DFT results

GGA-PBEsol gives the (10-10) hexagonal PbCdMg10 surface (P-62m, hexagonal) (9.5 Å film) a surface energy per unit area of 0.75 J/m².